Simulation summary

B3PN2, ultrathin sheet; GFN1-xTB (tight binding) (remark: doubtful: the cell and its end members may not have kept one structure); enthalpy of mixing from the two-dimensional end members BN and BP of the same structure type: 220.5 meV atom⁻¹
B4P3N, ultrathin sheet; PET-MAD-S 1.6 (machine-learned potential) (remark: doubtful: the cell and its end members may not have kept one structure); enthalpy of mixing from the two-dimensional end members BN and BP of the same structure type: 269.4 meV atom⁻¹